Calculations on an intermediate of the gas-phase ligand exchange WBr5 + BCl3 → WBr4Cl + BBrCl2 (doublet, with both the old and the new bonds) with ωB97X-D3(BJ) yield an interatomic distance R(W-Br) for the bond cleaved during the reaction of 2.62 Å, a tungsten-bromine bond order from Mayer analysis for the bond that the reaction breaks of 0.59, an interatomic distance R(B-Cl) for the bond cleaved during the reaction of 1.94 Å, a boron-chlorine bond order from Mayer analysis for the bond that the reaction breaks of 0.82, a r_W–Cl (bond formed during the reaction) of 2.53 Å and a MBO(W–Cl) for the bond formed during the reaction of 0.54.
Calculations on the precursor complex in the gas-phase ligand metathesis of WHBr4 with BH3 giving WH2Br3 and BH2Br (doublet) with ωB97X-V yield an interatomic distance R(W-Br) for the bond cleaved during the reaction of 2.45 Å, a tungsten-bromine bond order from Mayer analysis for the bond that the reaction breaks of 1.18, an interatomic distance R(B-H) for the bond cleaved during the reaction of 1.31 Å, a boron-hydrogen bond order from Mayer analysis for the bond that the reaction breaks of 0.51, a r_W–H (bond formed during the reaction) of 1.86 Å and a MBO(W–H) for the bond formed during the reaction of 0.41.